With DFT (PBEsol), we obtain for BaPa₂P₄ in I4̄2d a magnetic moment of 0.00 μB/atom.
Calculations on NiMo₂O₇ in P2/c with r2SCAN+U+rVV10 yield a magnetic moment of 0.00 μB/atom.
With DFT (r2SCAN), we obtain for YCu6O8 in Fm-3m a magnetic moment of 0.06 μB/atom.
With r2SCAN+rVV10, we obtain for Y3SbS6 in R-3 a magnetic moment of 0.00 μB/atom.
Calculations on RhIrSnTe in Pmn21 with r2SCAN+rVV10 yield a magnetic moment of 0.00 μB/atom.
Calculations on SrBiZnVO₆ in Pnma with DFT (r2SCAN) yield a magnetic moment of 0.00 μB/atom.
Calculations on LaSc₂TlN in P4/mmm with DFT (r2SCAN) yield a magnetic moment of 0.00 μB/atom.
Calculations on ZrTiSn2O6 in R3 with hybrid DFT (HSE06) yield a magnetic moment of 0.00 μB/atom.
With DFT (r2SCAN), we obtain for ordered Sn₀.₇₅Si₀.₂₅ in I4̄2d a magnetic moment of 0.00 μB/atom.
With r2SCAN0, we obtain for Ba₂₄CuHf₅O₃₆ in P1̄ (remark: the magnetic order is undecided) a magnetic moment of 0.02 μB/atom.
With hybrid DFT (HSE06), we obtain for LiMgNiZn₃ in C2 a magnetic moment of 0.00 μB/atom.
With hybrid DFT (HSE06), we obtain for silicon dicarbodiimide in Pn3̄m a magnetic moment of 0.00 μB/atom.
With DFT (r2SCAN), we obtain for ZrPdCuAu in Pmn2₁ a magnetic moment of 0.00 μB/atom.
Calculations on ordered CdSn₀.₅Ge₀.₅N₂ in Pc with r2SCAN+rVV10 yield a magnetic moment of 0.00 μB/atom.
Calculations on NaLuW in I4̄ with DFT (r2SCAN) yield a magnetic moment of 0.00 μB/atom.
With r2SCAN+rVV10, we obtain for reedmergnerite (NaSi₃BO₈) a magnetic moment of 0.00 μB/atom.
Calculations on Hf₄Zr₂TiN₈ in I4/mmm with DFT (r2SCAN) yield a magnetic moment of 0.00 μB/atom.
With DFT (r2SCAN), we obtain for MgTiGe₃O₉ in P1̄ a magnetic moment of 0.00 μB/atom.
With DFT (r2SCAN), we obtain for calcium sulphite in P3̄ a magnetic moment of 0.00 μB/atom.
With hybrid DFT (HSE06), we obtain for orthorhombic tricopper germanide a magnetic moment of 0.00 μB/atom.
Calculations on Ti8P9 in P63/mmc with DFT (r2SCAN) yield a magnetic moment of 0.00 μB/atom.
Calculations on SnNb₇S₁₆ in Pmma with r2SCAN+rVV10 yield a magnetic moment of 0.00 μB/atom.
With DFT (r2SCAN), we obtain for Gd₁₂Al₁₇Si₃O₄₅N₃ in P1 (remark: the magnetic order is undecided) a magnetic moment of 0.00 μB/atom.
Calculations on ThNTe in P4/nmm with DFT (r2SCAN) yield a magnetic moment of 0.17 μB/atom.
Calculations on CsY₄TaO₉ in P2₁/m with r2SCAN+rVV10 yield a magnetic moment of 0.00 μB/atom.
Calculations on CuGa₃TeS₄ in P1 with DFT (r2SCAN) yield a magnetic moment of 0.00 μB/atom.
Calculations on Pr₇In₃O₂ in Cmmm with DFT (r2SCAN) (remark: 4f moments left out) yield a magnetic moment of 0.00 μB/atom.
Calculations on Y₂Mg₂Si₂Te in R3̄m with r2SCAN+rVV10 yield a magnetic moment of 0.00 μB/atom.
With r2SCAN+rVV10, we obtain for KSc₄Zr₄Nb₂C₉F₂ in R3̄m a magnetic moment of 0.00 μB/atom.
With DFT (r2SCAN), we obtain for Sc5GeS4 in I4/m a magnetic moment of 0.00 μB/atom.
With hybrid DFT (HSE06), we obtain for Mg₄W₃TeO₁₆ in P2 a magnetic moment of 0.00 μB/atom.
Calculations on LiNi₇Mo₈O₃₂ in Pm with DFT (r2SCAN) yield a magnetic moment of 0.00 μB/atom.